Computed values

Formula; Space group; Theory; Remark; Result
NaAcTe2; P63/mmc, #194; r2SCAN; -; "mass density 5.457 g/cm³; mean nearest-neighbor separation 3.354 Å; a 4.742 Å; unit-cell parameter c 15.79 Å; average Na-site bond length (6 nearest neighbors) 3.418 Å"
Sr4Au6GaSi; Fmm2, #42; r2SCAN; -; "mass density 9.065 g/cm³; mean nearest-neighbor separation 2.806 Å; a 8.091 Å; b 9.241 Å; unit-cell parameter c 15.97 Å; mean Ga–neighbor distance (3 nearest neighbors) 2.590 Å"
Nb4ZnGaC2; P-6m2, #187; PBEsol; -; "mass density 7.735 g/cm³; mean nearest-neighbor separation 2.325 Å; a 3.128 Å; unit-cell parameter c 13.45 Å; average Ga-site bond length (12 nearest neighbors) 2.972 Å"
Ga2Al3P5; Imm2, #44; r2SCAN; -; "mass density 3.055 g/cm³; mean nearest-neighbor separation 2.364 Å; a 3.866 Å; b 19.32 Å; unit-cell parameter c 5.461 Å; average P-site bond length (4 nearest neighbors) 2.366 Å"
Hf3ZrSe8; P2/m, #10; HSE06; -; "mass density 6.928 g/cm³; mean nearest-neighbor separation 2.625 Å; a 6.589 Å; b 3.804 Å; unit-cell parameter c 12.03 Å; angle β between the conventional lattice vectors a and c 90.01 deg"
Zr3Pd5AuAl3; Imm2; r2SCAN; -; "mass density 8.909 g/cm³; mean nearest-neighbor separation 2.716 Å; a 4.619 Å; b 13.46 Å; unit-cell parameter c 6.499 Å; mean Au–neighbor distance (8 nearest neighbors) 2.819 Å"
In2AlGa3P6; P1, #1; r2SCAN; -; "mass density 4.101 g/cm³; mean nearest-neighbor separation 2.389 Å; a 6.851 Å; b 6.859 Å; unit-cell parameter c 6.868 Å; mean Al–neighbor distance (4 nearest neighbors) 2.372 Å"
Y5LuN6; C2/m, #12; r2SCAN; -; "mass density 6.744 g/cm³; mean nearest-neighbor separation 2.419 Å; a 5.965 Å; b 10.33 Å; unit-cell parameter c 5.964 Å; angle β between the conventional lattice vectors a and c 109.5 deg"
Hf2TaC3; I4/mmm, #139; r2SCAN; -; "mass density 13.28 g/cm³; mean nearest-neighbor separation 2.254 Å; a 3.238 Å; unit-cell parameter c 13.69 Å; average Ta-site bond length (6 nearest neighbors) 2.271 Å"
MgCu2SnTe3Se; Cm; r2SCAN; -; "mass density 5.348 g/cm³; mean nearest-neighbor separation 2.535 Å; a 8.658 Å; b 8.665 Å; unit-cell parameter c 7.427 Å; angle β between the conventional lattice vectors a and c 125.3 deg"
BaSr2Ga; P4/mmm, #123; PBEsol; -; "mass density 3.907 g/cm³; mean nearest-neighbor separation 3.475 Å; a 3.927 Å; unit-cell parameter c 10.53 Å; average Ga-site bond length (8 nearest neighbors) 3.324 Å"
Pd3PtSi2; I-42d, #122; r2SCAN; -; "mass density 10.29 g/cm³; mean nearest-neighbor separation 2.458 Å; a 5.596 Å; unit-cell parameter c 11.76 Å; mean Pt–neighbor distance (10 nearest neighbors) 2.691 Å; mean Pd–neighbor distance (10 nearest neighbors) 2.694 Å"
PtRhCuAl3; I4/mmm, #139; r2SCAN; -; "mass density 9.046 g/cm³; mean nearest-neighbor separation 2.582 Å; a 4.270 Å; unit-cell parameter c 17.82 Å; mean Rh–neighbor distance (8 nearest neighbors) 2.610 Å; mean Pt–neighbor distance (8 nearest neighbors) 2.610 Å"
AlSiTe; R-3m, #166; rev-vdW-DF2; -; "mass density 3.702 g/cm³; mean nearest-neighbor separation 2.511 Å; a 4.008 Å; unit-cell parameter c 35.33 Å; average Te-site bond length (3 nearest neighbors) 2.663 Å"
La2ScInO; P4/mmm, #123; r2SCAN; -; "mass density 6.331 g/cm³; mean nearest-neighbor separation 2.600 Å; a 5.209 Å; unit-cell parameter c 4.384 Å; average La-site bond length (2 nearest neighbors) 2.605 Å"
Ge3As4; P-43m, #215; r2SCAN; -; "mass density 5.274 g/cm³; mean nearest-neighbor separation 2.473 Å; a 5.462 Å; average Ge-site bond length (4 nearest neighbors) 2.473 Å"
ZrTiFe2; P4/mmm; r2SCAN; -; "mass density 7.328 g/cm³; mean nearest-neighbor separation 2.615 Å; a 3.048 Å; unit-cell parameter c 6.115 Å; average Ti-site bond length (8 nearest neighbors) 2.585 Å"
Au10CoNi; I4/mmm, #139; r2SCAN; not the ground state; "mass density 17.48 g/cm³; mean nearest-neighbor separation 2.771 Å; a 4.056 Å; unit-cell parameter c 24.09 Å; average Au-site bond length (12 nearest neighbors) 2.885 Å"
RbKSe6; C2/m, #12; r2SCAN; -; "mass density 3.860 g/cm³; mean nearest-neighbor separation 2.524 Å; a 9.466 Å; b 6.345 Å; unit-cell parameter c 8.627 Å; angle β between the conventional lattice vectors a and c 96.45 deg"
Mg5S2Te3; I-4m2, #119; r2SCAN; -; "mass density 3.280 g/cm³; mean nearest-neighbor separation 2.634 Å; a 4.397 Å; unit-cell parameter c 29.77 Å; average Mg-site bond length (4 nearest neighbors) 2.663 Å"
ReIn; P6/mmm; r2SCAN; -; "mass density 12.25 g/cm³; mean nearest-neighbor separation 2.768 Å; a 5.453 Å; unit-cell parameter c 4.755 Å; average Re-site bond length (10 nearest neighbors) 2.776 Å"
Ti6InSn2; P-62m, #189; r2SCAN; -; "mass density 6.215 g/cm³; mean nearest-neighbor separation 2.771 Å; a 7.472 Å; unit-cell parameter c 3.534 Å; average In-site bond length (9 nearest neighbors) 2.784 Å"
SrLaAgGe; F-43m, #216; r2SCAN; -; "mass density 6.116 g/cm³; mean nearest-neighbor separation 3.299 Å; a 7.618 Å; average Ge-site bond length (8 nearest neighbors) 3.299 Å"
Cu2CdSnSe2S2; Fmm2, #42; r2SCAN; -; "mass density 5.280 g/cm³; mean nearest-neighbor separation 2.387 Å; a 8.073 Å; b 8.078 Å; unit-cell parameter c 11.20 Å; mean Se–neighbor distance (4 nearest neighbors) 2.519 Å"
Mo3GaC2; P63/mmc, #194; r2SCAN; -; "mass density 8.539 g/cm³; mean nearest-neighbor separation 2.223 Å; a 3.069 Å; unit-cell parameter c 18.20 Å; average Mo-site bond length (first coordination sphere) 2.142 Å"
Cu2ZnGeSe3Te; Cm; r2SCAN; -; "mass density 5.666 g/cm³; mean nearest-neighbor separation 2.429 Å; a 8.085 Å; b 8.019 Å; unit-cell parameter c 6.959 Å; angle β between the conventional lattice vectors a and c 125.1 deg"
AlSbAs2; Cm; PBEsol; -; "mass density 5.638 g/cm³; mean nearest-neighbor separation 2.573 Å; a 7.184 Å; b 3.806 Å; unit-cell parameter c 7.123 Å; angle β between the conventional lattice vectors a and c 115.4 deg"
Ga3B2P5; R3m, #160; r2SCAN; -; "mass density 3.827 g/cm³; mean nearest-neighbor separation 2.137 Å; a 3.602 Å; unit-cell parameter c 44.68 Å; average P-site bond length (first coordination sphere) 2.210 Å"
half-Heusler ZrIrAs; F-43m, #216; r2SCAN; -; "mass density 10.35 g/cm³; mean nearest-neighbor separation 2.653 Å; a 6.126 Å; average Zr-site bond length (4 nearest neighbors) 2.653 Å"
Hf2PtPd; Cmmm, #65; r2SCAN; -; "mass density 15.16 g/cm³; mean nearest-neighbor separation 2.861 Å; a 6.566 Å; b 6.567 Å; unit-cell parameter c 3.345 Å; average Hf-site bond length (12 nearest neighbors) 3.002 Å"
TaTi4VC3; P3m1, #156; PBEsol; -; "mass density 6.754 g/cm³; mean nearest-neighbor separation 2.091 Å; a 3.006 Å; unit-cell parameter c 14.43 Å; average Ti-site bond length (3 nearest neighbors) 2.102 Å"
SnSi3Ge6; Cm, #8; r2SCAN; -; "mass density 4.608 g/cm³; mean nearest-neighbor separation 2.418 Å; a 20.89 Å; b 4.022 Å; unit-cell parameter c 5.692 Å; angle β between the conventional lattice vectors a and c 105.7 deg"